DFT results

tetragonal BaMn2F8 [No. 97] / r2SCAN / largest on-site spin moment 3.750 μ_B
tetragonal In2NiF4 [No. 139] / r²SCAN+rVV10 (remark: not the ground state) / largest on-site spin moment 1.716 μ_B
trigonal VMoCl6 [No. 162], on the lattice of VMoBr6 / HSE06 / largest on-site spin moment 2.002 μ_B
tetragonal CrVO4 [No. 109], +1.5% shear strain between [100] and [001] / PBE / largest on-site spin moment 2.477 μ_B / E_strained − E_unstrained 0.369 meV atom⁻¹ / shear stress τ 2.571 GPa; vs observed: unstrained CrVO4 (Cmcm): ordered moment 2.1 μB (for Cr, 4.2 K)